With GGA-PBEsol, we obtain for neutral antisite niobium on the vanadium sublattice (site 2 of 2) in orthorhombic V₂WNbO₈ (No. 35) (24-site supercell) a mean outward displacement of first-shell atoms from the defect site of 0.073 Å and a maximum host-atom displacement of 0.132 Å.